Calculated properties

Formula	Symmetry	System	Functional	Remark	Result
the reaction SiHF3* → SiF3* + H* on Rh(211)	-	-	rev-vdW-DF2	this method missed its lab check; the path may rise further; it probably has a faster way to split; only an estimate, as no saddle converged	intrinsic activation energy of the surface step, from the adsorbed reactant 0.03 eV; TS energy vs. gas-phase reactant -0.20 eV
an adlayer of CO on Ni(111)	-	0.85 nm² cell	r2SCAN+rVV10//rev-vdW-DF2	not checked against measurements; a forced packing, past saturation	mean energy of adsorption per adsorbed species at 15.3 nm⁻² (more negative = stronger binding, zero = unbound) -1.53 eV
GaN (wurtzite), Ca content 25% and Ti content 25% of cation sites	-	σ = 0, single SQS configuration, Ga24Ca12Ti12N48	HSE06	not checked against measurements	a lattice parameter 3.373 Å; c-axis lattice parameter 5.255 Å
2-atom Bi cluster on the Mo(110) surface	-	lowest-energy structure found, unreacted with the surface	RPBE	the same calculation in r2SCAN+rVV10 missed its lab check	energy gain per atom on clustering of isolated adatoms (positive if clustering is favorable) -0.07 eV; reaction energy for cluster(N) → cluster(N−1) + isolated adatom, all adsorbed -0.14 eV; binding energy per atom relative to free atoms (positive = bound) 3.68 eV
amorphous In-Ga-Zn-O (In:Ga:Zn = 4:2:3)	-	O atom (bonded to 1 In, 1 Ga and 1 Zn at 1.84 to 2.20 Å), quenched, defect-free, sample ID 1	HSE06 on r2SCAN geometries	such values missed their lab check; a learned potential made the glass	¹⁷O quadrupolar coupling constant C_Q 5.04 MHz
c-In2O3	-	vacant indium site, In site in a shell of 6 O, mean radius 2.19 Å, charge states -1 and -2 with net moments of 0 μB and 1 μB respectively, the -1 state being metastable	HSE06	one charge is never the lowest (negative U); a lower electronic state was found; such values missed their lab check	Franck–Condon shift d_FC in charge state -1, from the geometry of charge state -2 0.48 eV; HR factor, q = -1, starting at the q = -2 geometry 15; effective phonon energy ħΩ in charge state -1, along the -1/-2 configuration coordinate 21 meV; Franck–Condon shift d_FC in charge state -2, from the geometry of charge state -1 0.58 eV; HR factor, q = -2, starting at the q = -1 geometry 16; effective phonon energy ħΩ in charge state -2, along the -1/-2 configuration coordinate 29 meV
4H-SiC	P63mc	Ta migration by the interstitial mechanism, path: the lowest for long-range travel within one plane, charge 0	r²SCAN	a rival form or path lies close; the supercell may bias an open shell's anisotropy; not checked against measurements	lowest eigenvalue of the saddle-point elastic dipole tensor relative to the orientation-averaged ground state (positive for lattice expansion) 0.5 eV; middle eigenvalue of ΔP = P_saddle − ⟨P_ground state⟩, with ⟨ ⟩ the average over orientations (positive for lattice expansion) 4.1 eV; max. principal value of the migration dipole tensor, transition state minus orientational average of the ground state (> 0 for expansion) 11.4 eV
the gas-phase dissociative electron attachment e⁻ + GeMe(CF3) → Ge(CF3) + CH3⁻	-	-	r2SCAN-D4//ωB97X-D3(BJ)	not checked against measurements	thermodynamic threshold energy at 0 K 2.78 eV
HfZrO4	No. 7	gold atom occupying a hafnium lattice site, ordered alloy, ground-state structure in each charge state	DD-r2SCAN	not checked against measurements	Ω_rel for q = -1 with E_F at the valence-band maximum 0.8 Å³; defect relaxation volume in charge state -1 at E_F = E_CBM -1.3 Å³; biaxial strain coefficient of the formation energy ((001) plane, tensile strain positive) in charge state -1, Fermi energy at the valence-band maximum 62 meV/%; rate of change of formation energy with axial tensile strain, stress applied along [100] only, charge -1, electron chemical potential at the valence band maximum -1 meV/%
amorphous In-Ga-Zn-O (In:Ga:Zn = 2:1:1)	-	O atom (bonded to 2 In and 1 Zn; to 3 In and 1 Zn without the defect; 2.78 Å from the defect) at an O vacancy holding one H (charge -1; as H on metal; the missing O was bonded to 3 In and 1 Zn; nearest metals Ga at 1.6 Å, In at 1.7 Å, In at 2.4 Å, Zn at 3.0 Å and In at 3.6 Å)	HSE06 on r2SCAN geometries	such values missed their lab check; a learned potential made the glass; metals trap two of the electrons, and in HSE06 such forms are almost never as stable as charge +1	¹⁷O quadrupolar coupling constant C_Q 4.94 MHz
the gas-phase dissociative electron attachment e⁻ + MeOCH2CH2OMe → CH3OCH2CH2O⁻ + CH3	-	parent molecule: 1,2-dimethoxyethane	B2GP-PLYP-D3(BJ)//ωB97X-D3(BJ)	not checked against measurements	thermodynamic threshold energy at 0 K 1.55 eV
C2H6 adsorbed on Ru(0001), with a full layer of H in fcc hollows	-	coverage 0.99 per nm², intact	r2SCAN+rVV10	-	net atoms-in-molecules (Bader) charge on the adsorbate -0.01 e; adsorbate-induced work-function shift, Δφ -0.07 eV